| crystal | symmetry | theory | remark | result |
|---|---|---|---|---|
| spinel manganese ferrite | - | r²SCAN+U | - | max. phonon frequency 633 1/cm; first moment of the normalized phonon density of states 344 1/cm; Debye temperature from the mean phonon frequency 660 K; largest phonon DOS gap 19 1/cm; zero-point energy correction 64.0 meV atom⁻¹; specific heat at constant volume at 298 K 0.593 J g⁻¹ K⁻¹ |
| silver metavanadate | #148 | DFT (r2SCAN) | - | max. phonon frequency 809 1/cm; highest Γ-point LO phonon wavenumber 809 1/cm; first moment of the normalized phonon density of states 340 1/cm; Debye temperature from the mean phonon frequency 653 K; largest phonon DOS gap 25 1/cm; zero-point energy correction 63.3 meV atom⁻¹ |
| lead dioxide | #12 | DFT (r2SCAN) | may be too low, without LO-TO splitting | max. phonon frequency 647 1/cm |
| Ga1 In1 Mg3 O6 | #160 | DFT (r2SCAN) | - | max. phonon frequency 705 1/cm; highest Γ-point LO phonon wavenumber 705 1/cm; first moment of the normalized phonon density of states 381 1/cm; Debye temperature from the mean phonon frequency 732 K; largest phonon DOS gap 0 1/cm; zero-point energy correction 70.9 meV atom⁻¹ |
| Ag1 Ga1 Se4 Si1 | #82 | r²SCAN+rVV10 | - | max. phonon frequency 444 1/cm; highest Γ-point LO phonon wavenumber 441 1/cm; first moment of the normalized phonon density of states 175 1/cm; Debye temperature from the mean phonon frequency 335 K; largest phonon DOS gap 93 1/cm; zero-point energy correction 32.5 meV atom⁻¹ |
| francisite-type ErCu3O2(SeO3)2Cl | - | DFT (r2SCAN) | - | max. phonon frequency 825 1/cm; highest Γ-point LO phonon wavenumber 825 1/cm; first moment of the normalized phonon density of states 331 1/cm; Debye temperature from the mean phonon frequency 636 K; largest phonon DOS gap 47 1/cm; zero-point energy correction 61.6 meV atom⁻¹ |
| Al1 Ga1 Mn1 Se4 | #82 | r²SCAN+rVV10 | - | max. phonon frequency 382 1/cm; highest Γ-point LO phonon wavenumber 382 1/cm; first moment of the normalized phonon density of states 178 1/cm; Debye temperature from the mean phonon frequency 342 K; largest phonon DOS gap 50 1/cm; zero-point energy correction 33.1 meV atom⁻¹ |
| monazite-type strontium selenate | - | DFT (r2SCAN) | - | max. phonon frequency 950 1/cm; highest Γ-point LO phonon wavenumber 950 1/cm; first moment of the normalized phonon density of states 371 1/cm; Debye temperature from the mean phonon frequency 711 K; largest phonon DOS gap 350 1/cm; zero-point energy correction 68.9 meV atom⁻¹ |